First-principles data

| Formula | Case | Theory | Remark | Result |
|---|---|---|---|---|
| aqueous reaction with reactants SiHF(SiH3)2 and HOCl and products HCl and SiHF(SiH3)(OSiH3) | 1 M in pure H2O, no dissociation, no explicit solvent waters | ωB97M-V/C-PCM//B3LYP-D4 | checked against only a few measurements | free energy of reaction ΔG_r (T = 25 °C) -447.8 kJ/mol |
| the aqueous cleavage of the Si-N bond of Si(NHSiH3)F2-NHSiH3 (a cluster model of silicon nitride) by water (helped by NH3) | 3 further explicit waters, etchant at 1 mol/L, associative path | LC-ωPBE-D3(BJ)/SMD//B3LYP-D4 | this method missed its lab check | Gibbs free energy of association of the separated reactants into the reactant complex at 25 °C 28.4 kJ/mol; G_rel of the Si–O bond-forming, H-transfer transition state TS1 (25 °C, zero at separated reactants) 41.8 kJ/mol; G(first intermediate, adduct) − G(separated reactants) at 25 °C -19.5 kJ/mol; Gibbs energy ΔG of transition state 2 (transfer of hydrogen) relative to the infinitely separated reactants at 25 °C 3.9 kJ/mol; free energy of intermediate 2 (an adduct) with respect to the isolated reactants at 25 °C -2.0 kJ/mol; G_rel of the 3rd intermediate (adduct, T = 25 °C, zero at isolated reactants) 14.4 kJ/mol |